DFT results

- reaction of the F⁻ anion with TiF3–OTi(OH)3 (model compound for TiO2) that cleaves the Ti–O linkage in water, pathway with the entering group first bound to the metal, at 1 M etchant with 3 more explicit waters: ωB97M-V/C-PCM//B3LYP-D4 (remark: this method missed its lab check; includes the metal's uptake of water; the metal may hold too few waters; forms with a further bridge, which can be much lower, were left out) product-complex free energy at 25 °C, referenced to the free reactants -68.7 kJ mol⁻¹
- aqueous cleavage of the Si-N bond of Si(OSi(OH)3)(OH)2-NHSiH3 (a cluster model of nitride with silica on it) by HO2⁻ (keeping its O-O bond), associative attack at 1 molar etchant, with 3 more water molecules included explicitly: PBE0-D3(BJ)/SMD//B3LYP-D4 (remark: this method missed its lab check) product-complex free energy at 25 °C, referenced to the free reactants -38.7 kJ mol⁻¹
- cleavage of the Mo–O bond by aqueous HF2⁻ in the MoO2(OH)-OMoO2OH cluster model of MoO3, pathway with the entering group first bound to the metal, at 1 M etchant with 6 more explicit waters: r2SCAN-D4/SMD//B3LYP-D4 (remark: this method missed its lab check; includes the metal's uptake of water; the metal may hold too few waters; forms with a further bridge, which can be much lower, were left out) product-complex free energy at 25 °C, referenced to the free reactants -48.3 kJ mol⁻¹
- cleavage of the Ga–N bond by aqueous HF2⁻ in the Ga(OH)2(H2O)-NHGa(OH)2(H2O) cluster model of GaN, pathway with the entering group first bound to the metal, at 1 M etchant with 3 more explicit waters: r2SCAN-D4/SMD//B3LYP-D4 (remark: this method missed its lab check; includes the metal's uptake of water; the metal may hold too few waters; forms with a further bridge, which can be much lower, were left out) product-complex free energy at 25 °C, referenced to the free reactants -57.6 kJ mol⁻¹
- H3O⁺-mediated Si–O bond hydrolysis in SiF3–OSiH3 (SiO2 cluster model) in aqueous solution, associative attack at 1 molar etchant, with 4 more water molecules included explicitly: r2SCAN-D4/SMD//B3LYP-D4 (remark: this method missed its lab check; probably too high, as the hydronium must stay beside the bond) product-complex free energy at 25 °C, referenced to the free reactants 38.5 kJ mol⁻¹
- H2C2O4-mediated scission of the In–O bond of the In2O3 cluster model In(OH)2(H2O)-OIn(OH)2(H2O) in water, pathway with the entering group first bound to the metal, at 1 M etchant with 3 more explicit waters: ωB97M-V/C-PCM//B3LYP-D4 (remark: this method missed its lab check; includes the metal's uptake of water; the metal may hold too few waters; forms with a further bridge, which can be much lower, were left out) product-complex free energy at 25 °C, referenced to the free reactants -127.0 kJ mol⁻¹
- cleavage of the Hf–O bond by aqueous HF2⁻ in the Hf(OH)F2-OHf(OH)3 cluster model of HfO2, pathway with the entering group first bound to the metal, at 1 M etchant with 3 more explicit waters: LC-ωPBE-D3(BJ)/SMD//B3LYP-D4 (remark: this method missed its lab check; includes the metal's uptake of water; the metal may hold too few waters; forms with a further bridge, which can be much lower, were left out) product-complex free energy at 25 °C, referenced to the free reactants -180.7 kJ mol⁻¹
- combined attack of HF and H3O⁺ on a Ti(OH)F2-OTi(OH)3 cluster representing TiO2 with Ti–O bond rupture in aqueous medium, with 3 extra waters treated explicitly, 1 mol L⁻¹ preassembled etchant, metal first coordinates the incoming group: LC-ωPBE-D3(BJ)/SMD//B3LYP-D4 (remark: this method missed its lab check; includes the metal's uptake of water; the metal may hold too few waters; forms with a further bridge, which can be much lower, were left out) product-complex free energy at 25 °C, referenced to the free reactants -51.5 kJ mol⁻¹
- aqueous cleavage of the Ge-Ge bond of Ge(OGeH3)3-GeH3 (a cluster model of germanium under its native oxide) by F⁻, associative attack at 1 molar etchant, with 3 more water molecules included explicitly: ωB97M-V/SMD//B3LYP-D4 (remark: this method missed its lab check) product-complex free energy at 25 °C, referenced to the free reactants 15.9 kJ mol⁻¹
- cleavage of the Si–Ge bond by aqueous HF2⁻ in the Si(GeH3)(OH)2-GeH3 cluster model of SiGe, associative attack at 1 molar etchant, with 4 more water molecules included explicitly: ωB97M-V/C-PCM//B3LYP-D4 (remark: this method missed its lab check) product-complex free energy at 25 °C, referenced to the free reactants -84.1 kJ mol⁻¹
- the aqueous cleavage of the Si-Si bond of SiHF2-SiH3 (a cluster model of silicon) by water (helped by NH3), 3 further explicit waters, etchant at 1 mol/L, associative path: PBE0-D3(BJ)/SMD//B3LYP-D4 (remark: this method missed its lab check) product-complex free energy at 25 °C, referenced to the free reactants -120.4 kJ mol⁻¹
- aqueous cleavage of the In-O bond of In(OH)2(H2O)-OSn(OH)3 (a cluster model of an oxide of In, Ga, Zn or Sn, such as IGZO or ITO) by acid hydrolysis with H3O⁺, hydrolysis reaction, 3 additional explicit waters, etchant concentration 1 mol/L: ωB97M-V/C-PCM//B3LYP-D4 (remark: this method missed its lab check; includes the metal's uptake of water; the metal may hold too few waters; forms with a further bridge, which can be much lower, were left out) product-complex free energy at 25 °C, referenced to the free reactants -105.3 kJ mol⁻¹